With r2SCAN+rVV10, we obtain for the reaction MoO2Br2 → MoO2Br* + Br* at a full inhibitor layer of bis(dimethylamino)dimethylsilane (bound by SiMe2(NMe2)2 → SiC6H17N2* + ½ H2; 2.0 per nm²), less one molecule per cell, on bare Mo(110) surface (in-plane cell area 1.54 nm²) (remark: an unconfirmed saddle) a shorter of the two Mo-Br distances involved in the reaction at the transition state of 2.75 Å, a max of the two reacting Mo-Br distances at the TS of 2.83 Å and a Mo–Mo distance at the reaction center in the transition-state structure of 2.45 Å.

With r2SCAN ΔSCF, we obtain for an O atom (neighbours Ga at 1.81 Å (which has 4 O), Ga at 1.84 Å (4 O), Zn at 2.04 Å (4 O)) in a-Ga-Zn-O (cation ratio Ga:Zn = 2:1) (defect-free, melt-quenched sample 1) (remark: not checked against measurements; a learned potential made the glass) a XPS chemical shift ΔEb of the O 1s level relative to its mean in the defect-free film of 0.09 eV.

Calculations on the gas-phase fragmentation C6F12O⁺ → CF3CF2C(O)C(CF3)2⁺ + F with rearrangement of the fragment ion (parent molecule: perfluoro(2-methyl-3-pentanone)) with ωB97M-V//ωB97X-D3(BJ) (remark: not checked against measurements) yield a ΔE of dissociation at 0 K of 1.42 eV.

Calculations on C on O's site in monoclinic HfO2 (space group P21/c) (on the O site with 3 Hf neighbours at a mean 2.08 Å, net spin 0 μB at charge +2 and 1 μB at charge +1, in a metastable form at charge +2) with HISS (remark: one charge is never the lowest (negative U); the spin is unsure; a lower electronic state was found; the host also self-traps holes; such values missed their lab check) yield a photon energy of vertical emission on hole capture at charge +1, if radiative of 1.96 eV and a Franck-Condon photoionization energy for hole release from charge +2 of 4.60 eV.